Zr2WMoAl12 (space group Pmmm) was studied in DFT (PBE) (remark: doubtful: it includes the strain energy of another functional's geometry), where its ΔE_f equals -0.33 eV/atom.
In2Ga3AlSb5As (space group Cm) was studied in MACE-MPA-0+D3(BJ) (machine-learned potential), where its ΔE_f equals -0.10 eV/atom.
Ru3Co (space group C2/m) was studied in MACE-MPA-0 (machine-learned potential), where its ΔE_f equals 0.10 eV/atom.
Within PET-OMAD-S (machine-learned potential), Hg5Se2Te3 (space group R3m) is found to have a ΔE_f of -0.15 eV/atom.
Te6O11Br2 (space group Cmcm) was studied in MACE-MPA-0+D3(BJ) (machine-learned potential), where its ΔE_f equals -1.20 eV/atom.
BaPb2Ti3O9 (space group P3m1) was studied in DFT (PBE), where its ΔE_f equals -2.56 eV/atom.
Within DFT (PBE), Nb4W2TaMo3 (space group Amm2) is found to have a ΔE_f of -0.06 eV/atom.
Within DFT (r2SCAN), Pb3ZrSn2O9 (space group Amm2) is found to have a ΔE_f of -2.00 eV/atom.
Within revPBE+D3(BJ), Rb2AgInBr5Cl (space group I4mm) is found to have a ΔE_f of -1.40 eV/atom.
In4Al4P4Sb3As (space group Cm) was studied in SevenNet-l3i5 (machine-learned potential), where its ΔE_f equals -0.27 eV/atom.
ScBiO3 (space group R3c) was studied in MACE-MPA-0 (machine-learned potential), where its ΔE_f equals -2.53 eV/atom.
3C-SiC was studied in DFT (PBE), where its ΔE_f equals -0.28 eV/atom. As measured, SiC (F-43m) has a formation enthalpy of -65.3 kJ/mol (β, cubic, 298 K).
Li2Pd7Pt5Cd2 (space group I-42m) was studied in DFT (r2SCAN), where its ΔE_f equals -0.30 eV/atom.
Within SevenNet-0 (machine-learned potential), LaCrGe3 (space group P6_3/mmc) is found to have a ΔE_f of -0.49 eV/atom.
Mo3ReS5Te3 (space group Pm) was studied in rev-vdW-DF2, where its ΔE_f equals -0.54 eV/atom.
WMoN2 (space group Pmc2_1) was studied in DFT (PBEsol), where its ΔE_f equals -0.53 eV/atom.
Rb2SBr3I3 (space group R3m) was studied in PW91 (remark: doubtful: it includes the strain energy of another functional's geometry), where its ΔE_f equals -0.81 eV/atom.
A 2D sheet of NbWS2Se2 (space group Cm) (1-layer) was studied in r2SCAN+D3(BJ), where its ΔE_f equals -0.86 eV/atom.
In4GaB3Al2Sb10 (space group C2) was studied in PET-OMat-S (machine-learned potential), where its ΔE_f equals 0.15 eV/atom.
Hf5ZrN6 (space group P-6m2) was studied in rSCAN, where its ΔE_f equals -1.99 eV/atom.
Within DFT (PBEsol), LiCo2GaO4 (space group C2/m) is found to have a ΔE_f of -1.12 eV/atom.
A 2D sheet of Hf4S5Se3 (space group Cm) (1-layer) was studied in MACE-MPA-0+D3(BJ) (machine-learned potential), where its ΔE_f equals -1.48 eV/atom.
Within DFT (r2SCAN), Ti3CN2 (space group I4/mmm) is found to have a ΔE_f of -1.70 eV/atom.
Ta2NbVN4 (space group Amm2) was studied in DFT (PBE), where its ΔE_f equals -1.14 eV/atom.
Within DFT (PBEsol), a 2D sheet of Nb3SnSe8 is found to have a ΔE_f of -0.62 eV/atom.
Within r2SCAN+rVV10, Sr3In (space group Fm-3m) (remark: doubtful: it includes the strain energy of another functional's geometry) is found to have a ΔE_f of -0.20 eV/atom.
Within PBE+D3, a sheet of InGaSeTe (space group R3m) (1 layer) (remark: doubtful: it includes the strain energy of another functional's geometry) is found to have a ΔE_f of -0.39 eV/atom.
ScAl5N6 (space group P31m) was studied in DFT (PBE), where its ΔE_f equals -1.43 eV/atom.
Ba3SrMg2P3Cl3 (space group Cm) was studied in DFT (PBEsol), where its ΔE_f equals -1.36 eV/atom.
PdPtSe2S2 (space group P-1) was studied in DFT (PBEsol), where its ΔE_f equals -0.29 eV/atom.
SiGeO4 (space group I4_1md) was studied in DFT (PBE) (remark: doubtful: it includes the strain energy of another functional's geometry), where its ΔE_f equals -1.98 eV/atom.
Sc5InN6 (space group C2/m) was studied in PET-MAD-S 1.6 (machine-learned potential), where its ΔE_f equals -1.84 eV/atom.